DFT results

orthorhombic TiYC₄ (Pmmm) was studied in PBEsol, where its density equals 5.501 g/cm³, its mean distance to the nearest neighbour equals 1.843 Å, its lattice constant a equals 2.672 Å, its lattice constant b equals 3.430 Å, its lattice constant c equals 6.087 Å and its mean distance from Ti to its 12 nearest neighbours equals 2.299 Å.
Within rev-vdW-DF2, monoclinic W₂Mo₂SeTe₇ (Pm) (2 + 2 superlattice) is found to have a density of 8.534 g/cm³, a mean distance to the nearest neighbour of 2.687 Å, a lattice constant a of 6.069 Å, a lattice constant b of 3.505 Å, a lattice constant c of 28.03 Å and a β of the conventional cell of 90.03 °.